DFT results

Crystal	Case	Theory	Remark	Initial-state O 1s binding-energy shift (relative to its element's mean in the defect-free film) [eV]	Initial-state O 1s binding-energy shift (relative to the same atom without the defect) [eV]
InGaZnO₄ in the amorphous state	O atom (bonded to 1 Ga and 2 Zn; 3.20 Å from the defect) at an O vacancy (charge 0; the missing O was bonded to 2 Ga and 2 Zn; nearest metals Ga at 1.4 Å, Zn at 1.6 Å, Zn at 2.3 Å, Ga at 2.4 Å and Zn at 3.5 Å)	DFT (r2SCAN)	not checked against measurements; a learned potential made the glass; with the core hole its sign may differ	0.07	-0.07